Calculated properties

At the B2GP-PLYP-D3(BJ)//ωB97X-D3(BJ) level, the gas-phase ion-pair formation e⁻ + Ti(OMe)4(OMe2) → Ti(OMe)4⁻ + Me2O⁺ + e⁻ (remark: not checked against measurements) shows a thermochemical threshold energy at 0 K of 10.06 eV. According to ωB97X-D3(BJ), the pre-reaction complex of the gas-phase oxidative addition NiCl2 + CH3OH → NiH(CH3O)Cl2 (in the S = 1 spin state) has a O-H distance (bond that the reaction breaks) of 0.97 Å, a O-H Mayer bond order (bond that the reaction breaks) of 0.94, a Ni-O distance (bond that the reaction forms) of 2.02 Å, a Ni-O Mayer bond order (bond that the reaction forms) of 0.36, a Ni-H distance (bond that the reaction forms) of 2.47 Å and a Ni-H Mayer bond order (bond that the reaction forms) of 0.00. According to HSE06, tetragonal (P42/nmc) HfO2:Li with Li at a cation-site fraction of 6.25% and compensating V_O at an O-site fraction of 4.69% (fully relaxed, single Hf30Li2O61 SQS) (remark: not checked against measurements; the tetragonal cell is distorted, and is tetragonal only on average) has a shortest edge of the pseudocubic cell of 5.089 Å, a middle edge of the pseudocubic cell of 5.101 Å and a longest edge of the pseudocubic cell of 5.111 Å. According to r²SCAN+rVV10, the reaction O-AlH2(NEtMe2)* + H2O → O-AlH(OH)(NEtMe2)* + H2 (co-reactant's ligand exchange; following O-H* + AlH3(NEtMe2) → O-AlH2(NEtMe2)* + H2; the grafted Al is bonded to one O of the surface) on α-cristobalite SiO2(101) surface with 4.9 single silanol groups/nm² (simulation cell of area 1.63 nm²) has a highest occupied level of the slab (before the step, relative to vacuum) of -6.58 eV, a lowest unoccupied level of the slab (before the step, relative to vacuum) of -0.93 eV and a change in the cell's outward dipole (at the transition state, from the surface before the step) of 0.03 e Å. At the HSE06 level, a Cu atom occupying a Zr lattice site in ordered Hf0.5Zr0.5O2 (Cmmm) (chemical potentials referenced to the elemental phases) (remark: a hybrid suits this metal reservoir poorly; not checked against measurements) shows a formation energy with Fermi level at valence band top (charge -2) of 14.42 eV and a formation energy with Fermi level at valence band top (charge -3) of 18.38 eV. At the PBEsol on rescaled r²SCAN geometries level, interstitial F in Nb4N3 (I4/mmm) (F takes a site of N and pushes that atom out, under 1 bar of F2, if no compound forms) (remark: not checked against measurements; the lowest interstitial has a host atom off its site, which may take a high barrier to reach; beyond the dilute limit, so only a formal value) shows a log10 of the solubility in F atoms per host atom (100 °C) of 9.3, a log10 of the solubility in F atoms per host atom (400 °C) of 3.4 and a log10 of the solubility in F atoms per host atom (800 °C) of 0.8. At the r²SCAN+rVV10//rev-vdW-DF2 level, Si-precovered Mo(321) (5.4 Si per nm²) with adsorbed SiH4 (A = 1.11 nm²) (remark: the same calculation in rev-vdW-DF2 missed its lab check on clean surfaces; an adsorbed state may be short-lived; it may split as it lands) shows an adsorption energy (negative if bound) of -1.76 eV. At the HSE06 on r²SCAN geometries level, an extra In atom in amorphous Al2O3 (charge +2, Fermi level at mid-gap, mean over cells' lowest sites) (remark: not checked against measurements; a learned potential made the glass) shows a solution energy (against a free In atom) of -0.32 eV. According to HSE06 ΔSCF on r²SCAN+rVV10 geometries, a surface O atom (bonded to 2 Hf, and to Br of the adsorbate; 0.1 Å above the adsorbate-free surface's top heavy atom) beside reacted Br2 (split into Br (on Hf) and Br (on O)) on bare (-111) surface of monoclinic HfO2 (θ = 0.76 nm⁻²) (remark: its lab check passed, but had no case like this; other products may be lower; less sure, as electrons probably drifted into a level that the hole pulls down) has a core-level O 1s binding energy (from the vacuum level of the adsorbate-free surface, calibrated to one measured line) of 537.10 eV and a core-level O 1s binding-energy shift (relative to the substrate's own line) of 1.61 eV. According to HSE06 on r²SCAN geometries, an O atom (neighbours Zn at 1.97 Å (which has 4 O), In at 2.09 Å (3 O), In at 2.31 Å (6 O), In at 2.40 Å (5 O); 3.37 Å from the defect) at an O vacancy with one H 2.7 Å away (charge 0; as H on metal; the missing O was bonded to 3 In; the metals nearest to the vacant site are In at 1.7 Å, Zn at 2.4 Å, In at 2.5 Å, Zn at 2.5 Å and Zn at 3.2 Å) in amorphous oxide of In and Zn in the atomic ratio 2:1 (remark: a learned potential made the glass; the structure isn't a minimum in HSE06; it may ionize in a larger cell; this form is never the stable one in HSE06) has a net s spin on the atom (in its PAW sphere) of 0.003 electrons and a net p spin on the atom (in its PAW sphere) of 0.064 electrons. At the r2SCAN level, amorphous ZrB2 with one added Zr atom (geometry-optimized from the largest cavities, site average) (remark: a learned potential made the glass) shows a Bader charge of Zr (at the easiest hop's saddle) of 1.11 e, a Bader volume of Zr (at the easiest hop's saddle) of 14.8 Å³, a magnetic moment of Zr (at the easiest hop's saddle) of 0 μB and a distance from Zr to its nearest atom (at the easiest hop's saddle) of 2.23 Å. At the DD-PBE0 on HSE06 geometries level, an Al atom occupying a Si lattice site neighboring a Be atom occupying a Si lattice site in 4H-CSi (4H polytype, charge -1, spin 1, on the hexagonal site of Si and the hexagonal site of Si, about C1 symmetry) (remark: the ground state is unsure) shows a net spin on all the Al atoms of 0.03 electrons, a net spin on all the Be atoms of 0.11 electrons, a net spin on all the C atoms of 1.77 electrons and a net spin on all the Si atoms of 0.08 electrons. At the HSE06 (relaxed in HSE06) level, an interstitial O2 molecule in amorphous In-Zn oxide (In:Zn = 1:2) (at a site beside a void where it rests at charge 0 as a triplet O2 molecule, with O bonded to Zn at 2.25 Å, Zn at 2.41 Å, and O bonded to no metal, Fermi level at the conduction band minimum, against O2 gas) (remark: a learned potential made the glass; not checked against measurements, and a related check on crystals missed; without dispersion; one site in one model; includes a lasting rearrangement of the glass) shows a formation energy (charge -1) of 0.79 eV. According to CCSD(T) with measured sublimation enthalpies, the reaction Rh(MeCp)(chd)(g) + 15/2 H2(g) → Rh(s) + C6H6(g) + 6 CH4(g) (chd: 1,3-cyclohexadiene) has a reaction enthalpy at 298 K of -5.91 eV. According to ωB97M-V//ωB97X-D3(BJ), the gas-phase dissociative ionization e⁻ + TeH(NHtBu) → TeH + NHtBu⁺ (rearranged) + 2 e⁻ (remark: not checked against measurements) has a thermochemical threshold energy at 0 K of 6.82 eV. At the HSE06 level, a Sn atom occupying a Ga lattice site neighboring a vacant Ga site in beta-Ga2O3 (C2/m) (charge 0, spin 1, on the Ga site with 4 O at a mean 1.84 Å and the Ga site with 4 O at a mean 1.84 Å, about C2h symmetry, nucleus: Sn with 6 O at 2.03 to 2.06 Å, part of the defect, 3.68 Å from the atom with the most spin) (remark: the isotropic part lacks core polarization) shows an isotropic ¹¹⁹Sn hyperfine coupling a of 3.27 MHz and an axial ¹¹⁹Sn hyperfine coupling b (A∥ = a + 2b) of -0.59 MHz. At the HSE06 at r²SCAN's lattice level, a vacant P site neighboring the H interstitial in zincblende GaP (charge +2, C3v symmetry, local vibrational mode: the highest of 2, mainly a stretch of Ga-H) shows a harmonic wavenumber (64-site cell, one k-point) of 1528 cm-1. According to PBEsol on r²SCAN+rVV10 geometries, Nd/Al co-doped SrTiO3 perovskite (2 Nd replacing Sr and 2 Al replacing Ti per 8 f.u.) (single SQS, zero stress, space group Cm, pseudocubic a ≤ b ≤ c) (remark: not checked against measurements) has a mean Born effective charge of Nd along a of 4.18 e, a mean Born effective charge of Nd along b of 4.04 e, a mean Born effective charge of Nd along c of 4.04 e, a mean Born effective charge of Sr along a of 2.52 e, a mean Born effective charge of Sr along b of 2.64 e and a mean Born effective charge of Sr along c of 2.64 e. According to r2SCAN, a regular Si-Si bond with added 2 H near the interface of SiO2 on Si0.75Ge0.25(001) strained to Si (1.6 Å into the Si0.75Ge0.25 from interface 1) (remark: one site in one model; one charge is only metastable; the defect moves or rebonds away from this site; its depth differs with its charge; the same calculation in HSE06 missed its lab check) has a transition level above valence band of Si0.75Ge0.25 (+2/+1) of -1.02 eV. According to r2SCAN, Ta on Mo's site in amorphous Mo2C (mean over sites) (remark: not checked against measurements; a learned potential made the glass) has a substitution energy (against bulk Ta and bulk Mo) of -0.51 eV. According to r2SCAN, an O atom (bonded to 3 Ga; 3.29 Å from the defect) at interstitial H (charge -1; as a hydroxyl; nearest metals Zn at 2.4 Å, Ga at 2.4 Å, Zn at 2.4 Å, Zn at 2.6 Å and Ga at 3.2 Å) in amorphous oxide of Ga and Zn in the atomic ratio 1:1 (remark: such values missed their lab check; a learned potential made the glass; metals trap two of the electrons; includes a lasting rearrangement of the glass) has a quadrupole coupling C_Q of ¹⁷O of 5.04 MHz and a field-gradient asymmetry η of 0.28. At the G0W0@ωB97X-D3(BJ)//ωB97X-D3(BJ) level, gaseous VS (name: vanadium monosulfide) (remark: not checked against measurements) shows a binding energy of occupied level 7 (counted from the highest, with levels of like energy grouped) of 18.7 eV and a binding energy of occupied level 8 (counted from the highest, with levels of like energy grouped) of 19.2 eV. At the r²SCAN+rVV10 with HSE06 band edges level, an Au atom occupying a Zn lattice site in tetragonal ordered Mg0.5Zn0.5Se (P-4m2) (chemically ordered alloy) (remark: this method missed its lab check on levels) shows a zero phonon line (electron capture at charge 0) of 1.82 eV, a relaxation energy (electron capture at charge 0) of 0.28 eV, a mean phonon energy (electron capture at charge 0) of 26 meV, a lower bound on the Huang Rhys factor (electron capture at charge 0) of 10.7, a classical barrier to nonradiative capture (electron capture at charge 0) of 2.07 eV and an emission width at 300 K (electron capture at charge 0) of 0.30 eV. According to r²SCAN+rVV10, rock salt GaN with Ca on 4.17% of the cation sites and Ge on 4.17% of the cation sites (stress-free, one quasi-random Ga44Ca2Ge2N48 cell) has a mean Bader charge of Ga of 1.75 e, a mean Bader charge of Ge of 2.11 e, a mean Bader charge of Ca of 1.43 e and a mean Bader charge of N of -1.75 e. According to r2SCAN, the P interstitial in beta-MoSi2 (P6222) has a distance from the P atom to its nearest neighbour, Si (charge +3) of 2.15 Å and a distance from the P atom to its nearest neighbour, Si (charge +1) of 2.03 Å. According to DD-PBE0 on HSE06 geometries, an Au atom occupying a Ti lattice site in antiferrodistortive O3SrTi (charge -2, spin 1/2, about C1 symmetry, nucleus: Au with 6 O at 2.09 to 2.33 Å, part of the defect and with the most spin) (remark: transition-metal guests' couplings missed their lab check; this charge is never the stable one; some of the distortion may be the host's own; the orbital term is left out, and may be large) has an isotropic ¹⁹⁷Au hyperfine coupling a of -161 MHz and an axial ¹⁹⁷Au hyperfine coupling b (A∥ = a + 2b) of -25.1 MHz. At the level of a mean-field microkinetic model on rev-vdW-DF2 (worse than guessing on published processes), thermal ALD, film: CoSi2, starting surface: CoSi2(110), mixed Co/Si termination, pulse sequence: Co(CH2CHCH2)(CO)3, SiH3CH3 (doses: 10 Pa for 2 s then 100 Pa for 10 s, with 5 s purges) (remark: this model missed its lab check; the model has no sink for the precursor's carbon, so any that stays limits growth; no growth of CoSi2, with solid C favoured; that may be false, as this functional puts deposition too far uphill) shows a net Co growth per cycle (400 °C) of 0.00 atoms/nm² and a net Si growth per cycle (400 °C) of 0.0085 atoms/nm². According to PBEsol, Sr5Ti4O13 in the Ruddlesden-Popper structure with 4 substitutional Ca on the Sr sublattice per 2-formula-unit cell (minimum-energy configuration among those examined, symmetry C2221, at zero applied stress) (remark: not checked against measurements) has a lowest zone-center optical phonon (44-atom cell, no LO-TO splitting) of 31 cm-1 and a highest zone-center optical phonon (44-atom cell, no LO-TO splitting) of 815 cm-1. According to RPBE//r²SCAN+rVV10, the etch step (*N)(*O)2Si(NH2) + HF(g) + NH3(g) → (*N)(*O)SiF(NH2) + *OH + NH3(g) (HF breaking the Si-O back bond, with NH3 as the proton's relay) on NH2/OH/NH-terminated a-Si2N2O (1.7, 3.4 and 3.4 groups/nm², respectively) (reacting Si: initial d(Si-O) = 1.63, 1.64 Å, d(Si-N) = 1.71, 1.72 Å, 1.63 Å bond broken, 1.18 nm² supercell) (remark: not checked against measurements; its edge-sharing tetrahedra may be unusually reactive; one patch of a glass that a learned potential made; one site of one small amorphous model; the surface is metastable, as it has a lower form) has a reaction energy (from the separated reactants to the separated products) of 0.13 eV and a reaction energy (from the separated reactants to the adsorbed products, before desorption) of -0.27 eV. According to r²SCAN ΔSCF on r²SCAN+rVV10 geometries, a surface Si atom (bonded to H and 2 Si; 0.1 Å above the adsorbate-free surface's top heavy atom) beside intact adsorbed NH2 on Si(100)-(2×1):H with H–Si–Si–H dimers (θ = 0.85 nm⁻²) (remark: its lab check passed, but had no case like this; at best metastable, as a reacted form is lower; a bond of the surface opens) has a core-level Si 2p3/2 binding energy (from the vacuum level of the adsorbate-free surface, calibrated to one measured line) of 104.05 eV, a core-level Si 2p3/2 binding-energy shift (relative to the substrate's own line) of 0.20 eV, an initial-state part of the Si 2p3/2 shift (relative to the substrate's own line) of 0.04 eV and a final-state (screening) part of the Si 2p3/2 shift (relative to the substrate's own line) of 0.16 eV. At the r²SCAN-D4//ωB97X-D3(BJ) level, the vapor-phase ligand metathesis of InH(CH3)2 with AlH3 giving InH2(CH3) and AlH2(CH3) (remark: not checked against measurements) shows a reaction enthalpy at 298 K of -27.4 kJ/mol. At the ωB97X-D3(BJ) level, the product complex of the gas-phase protolysis TaH3Cp2 + N2H4 → TaH3(NH2NH)Cp + CpH (singlet state) shows a H-C distance (bond that the reaction forms) of 1.10 Å and a H-C Mayer bond order (bond that the reaction forms) of 0.90.